Calculated properties

According to r2SCAN, CoZn₃O₄ (space group Pm) (remark: doubtful) has a density of states within about 0.4 eV of the Fermi level of 0.042 states/eV per atom.

According to PBEsol, PtNiSiGe (space group P4mm) has an energy of mixing from PtNiSi2 and PtNiGe2 in the P4mm structure of 12.52 meV/atom.